## α-cristobalite SiO$_2$(101) slab bearing 4.9 single silanols (≡Si-OH) per square nanometer of surface, band of the O-H stretch of hydrogen-bonded OH bonded to Si (one mode per cell) at the reacting site after the step In-O-H* + HfCl4 → In-O-HfCl3* + HCl (earlier: InMe3 binds at O-H and loses Me as CH4, then H2O replaces the grafted group's Me with OH, releasing CH4 (twice)), cell covering 1.6 square nanometres
PBEsol results
remark: not checked against measurements; another conformer than in r2SCAN+rVV10; the product may have lower forms
infrared band strength per cell for out-of-plane polarisation: 410 km/mol

## β-Si$_3$N$_4$(0001) covered with NH$_2$ (6.0 nm⁻²) and NH (6.0 nm⁻²), band of the rock of NH2 bonded to Si (mixed with the wag of NH2 bonded to Hf and Si; the higher in wavenumber of 2 such; 2 modes per cell) at the reacting site after the step N-H* + HfBr4 → N-HfBr3* + HBr, cell covering 1.5 square nanometres
PBEsol results
remark: not checked against measurements; the product may have lower forms
infrared band strength per cell for out-of-plane polarisation: 6.2 km/mol

## Si(001)-2×1 with all other surface sites capped by H, band of the scissor of GeH2 bonded to Ge and Si (one mode per cell) at the reacting site after the step Ge2H6(g) → Ge2H5* + H* (at the two atoms of one dimer (bare Si and bare Si)), cell covering 2.4 square nanometres
PBEsol results
remark: not checked against measurements; the product may have lower forms; rough, from few k-points
IR intensity per cell summed over both in-plane directions: 43 km/mol